Q: What does r²SCAN+rVV10 give for the etch step (*Si)SiI3 + HF(g) + H2O(g) → *SiH + H2O(g) + SiI3F(g) (HF breaking the last Si-Si back bond, with H2O as the proton's relay) on Si(111) with a monolayer of H (one on each outermost Si atom) (1.15 nm² cell)?
A: The product Si-H bond length (new bond) is 1.50 Å.